{"formula": "Al4Ga2AsP5", "sg": "#1", "xc": "TASK", "orientationally averaged effective hole mass (harmonic average) [m₀]": 0.432, "median energy of optical transitions [eV]": 5.923}
{"formula": "Ni7Li5", "sg": "#25", "xc": "PBEsol", "average volume per atom [Å^3/atom]": 11.2}
{"formula": "Cs2HgClBr3(1 0 0)", "sg": "#71", "case": "13.6 Å slab", "xc": "PBEsol+D3(BJ)", "CBM depth below vacuum [eV]": 4.15}
{"formula": "Ca2ZrSnPN3", "sg": "#6", "xc": "PBEsol", "theoretical band gap E_g [eV]": 0.00}
{"formula": "IrPdGe2(1 0 0)", "sg": "#31", "case": "5.4 Å slab", "xc": "PBEsol", "density of states within about 0.2 eV of the Fermi energy [states/eV per atom]": 0.421}
{"formula": "Mn4FePtNi4", "case": "thin film exposing the (110) face, thickness ≈ 9 Å, indices referred to the ordered cell, Co substituted for the outermost Mn", "xc": "HISS", "magnetic moment [μB/atom]": 2.20}
{"formula": "NiAs-type ScTe", "case": "vanadium on the Sc site, 1 in every 24 substituted", "xc": "WC", "remark": "doubtful: it includes the strain energy of another functional's geometry", "energy of substitution [eV]": 2.28}
{"formula": "MnFe(11-20)", "sg": "#187", "case": "8.5 Å slab", "xc": "N12", "remark": "doubtful", "density of states within about 0.2 eV of the Fermi energy [states/eV per atom]": 1.219, "DOS spin polarization near E_F [%]": 1.97, "max. atomic spin moment m_s [μ_B]": 2.801}
{"formula": "MnIr3", "sg": "#139", "case": "Fe_Mn defect, 1 in every 8 substituted", "xc": "PET-OMat-S (machine-learned potential)", "energy of substitution [eV]": 0.46}
{"formula": "K2SiAsP", "sg": "#46", "xc": "HSE06", "theoretical band gap E_g [eV]": 1.84}
{"formula": "Heusler NbCo2Al", "sg": "#225", "case": "Mg_Co defect, 1 in every 16 substituted", "xc": "vdW-DF2", "density of states within about 0.4 eV of the Fermi energy [states/eV per atom]": 0.510, "DOS spin polarization near E_F [%]": 6.54, "M_tot per cell [μ_B]": 14.95, "max. atomic spin moment m_s [μ_B]": 1.082}
{"formula": "Ni2Si", "sg": "#59", "case": "neutral Ni_Si defect, 36-atom host supercell, Si-rich regime", "xc": "HSE06", "remark": "doubtful: it includes the strain energy of another functional's geometry", "defect formation energy [eV]": 3.77}
{"formula": "Sr2GeAsSb", "sg": "#2", "xc": "PET-OMat-S (machine-learned potential)", "Hill-averaged shear modulus G_H [GPa]": 9.36, "modulus of elasticity (Hill average) [GPa]": 25.30, "Poisson's ratio (Hill)": 0.352, "longitudinal sound velocity v_l (polycrystalline) [km s⁻¹]": 3.007, "S-wave velocity of the polycrystalline material [km s⁻¹]": 1.437, "elastic-constant Debye temperature T_D [K]": 150.7}
{"formula": "Pb3Bi2S6", "sg": "C2/m", "xc": "PBEsol", "theoretical max. energy gap near E_F [eV]": 0.379, "theoretical energy gap between occupied and unoccupied states [eV]": 0.379}
{"formula": "Sb2Se2Te", "sg": "R-3m", "case": "Pd substituting for Sb, 1 in 14", "xc": "r2SCAN+rVV10", "remark": "doubtful: the moment doesn't fit the electron count, so bands are partly filled on this k-mesh", "theoretical max. energy gap near E_F [eV]": 0.233, "theoretical energy gap between occupied and unoccupied states [eV]": 0.000}
{"formula": "LaCuRhGe2(1 0 0)", "sg": "#119", "case": "8.4 Å slab", "xc": "r2SCAN", "mean nearest-neighbor separation [Å]": 2.533, "slab thickness d between the centres of the outermost atoms [Å]": 6.790, "shortest interatomic distance [Å]": 2.413}